Q: What does HSE06 + transition-state theory with r²SCAN prefactors give for (N2)_i in low-density a-InGaZnO4 (ρ = 5.24 g cm⁻³) (average over sites adjacent to voids) (remark: a learned potential made the glass; not checked against measurements; a lower hop is often missed; one hop doesn't show how mobile it is)?
A: The log10 k for the minimum-barrier hop of N2 to a new site (k in s⁻¹), q = 0, at 100 °C is -13.2, the log10 k for the minimum-barrier hop of N2 to a new site (k in s⁻¹), q = 0, at 250 °C is -6.1 and the log10 k for the minimum-barrier hop of N2 to a new site (k in s⁻¹), q = 0, at 400 °C is -2.1.